Calculated properties

ScBi3Se4TeS (Cm)
functional: LDA
remark: doubtful: it includes the strain energy of another functional's geometry
ΔE_mix vs. C2/m Bi4Se4TeS and C2/m Sc4Se4TeS: 5.112 meV/atom

Sc2Bi2Se4TeS (C2/m)
functional: rev-vdW-DF2
ΔE_mix vs. C2/m Bi4Se4TeS and C2/m Sc4Se4TeS: 33.32 meV/atom

Sc3BiSe4TeS (Cm)
functional: HSE06
remark: doubtful: it includes the strain energy of another functional's geometry
ΔE_mix vs. C2/m Bi4Se4TeS and C2/m Sc4Se4TeS: 6.318 meV/atom